AlGaCa6(100) [I4/mmm, no. 139], 7.9 Å thick / MACE-MPA-0 (machine-learned potential) / surface energy: 0.52 J/m2
PtCaSi(001) [P2_13, no. 198], 12.6 Å thick / DFT-PBEsol / surface energy: 1.39 J/m2
InSnSb [R3m], (11-20) surface, 6.3 Å film / PET-MAD-S 1.6 (machine-learned potential) / surface energy: 0.33 J/m2
Zn3CdS3Te(010) [Cm, no. 8], 9.9 Å thick / DFT-PBEsol / surface energy: 0.21 J/m2
CoCu3In6 [P3m1], (11-20) surface, 6.7 Å film / MACE-MPA-0 (machine-learned potential) / surface energy: 0.61 J/m2
NiTa2O6 [P42/mnm], (001) surface, 4.5 Å film / HSEsol (remark: doubtful: it includes the strain energy of another functional's geometry) / surface energy: 3.16 J/m2
Al5Ni4Rh(101) [P4/mmm, no. 123], 8.5 Å thick / PET-OMAD-S (machine-learned potential) / surface energy: 2.37 J/m2
MoW2Ta(110) [F-43m, no. 216], 9.0 Å thick / DFT (r2SCAN) / surface energy: 3.25 J/m2
Mg2CaS3(010) [Immm, no. 71], 13.5 Å thick / PET-OMat-S (machine-learned potential) / surface energy: 0.35 J/m2
Sn6Mn6Hf(10-11) [P6/mmm, no. 191], 8.2 Å thick / AM05 (remark: doubtful: it includes the strain energy of another functional's geometry) / surface energy: 1.49 J/m2
LiCl(110) [F-43m, no. 216], 7.7 Å thick / MACE-MPA-0 (machine-learned potential) / surface energy: 0.22 J/m2
ZnO(110) [I4cm, no. 108], 4.5 Å thick / DFT (r2SCAN) / surface energy: 1.17 J/m2
MnNb8(100) [I4/mmm, no. 139], 19.3 Å thick / r²SCAN+rVV10 / surface energy: 2.72 J/m2
hexagonal K3Bi [P63/mmc], (0001) surface, 21.7 Å film / PET-OMAD-S (machine-learned potential) / surface energy: 0.17 J/m2
PtCaGe(10-10) [P-62m, no. 189], 12.1 Å thick / hybrid DFT (HSE06) (remark: doubtful: it includes the strain energy of another functional's geometry) / surface energy: 0.98 J/m2
Rb2GeClBr3(100) [Immm, no. 71], 5.2 Å thick / PET-OMat-S (machine-learned potential) / surface energy: 0.07 J/m2